compound & symmetry & case & theory & mean lattice parameter ⟨a⟩ (host-cell basis) [angstrom] \\
\hline
Ge & Fd$\bar{3}$m & ordered alloy with Al substituting for 1 of 16 Ge atoms, neutral Ge15Al cell of symmetry F-43m & PBEsol & 5.686 \\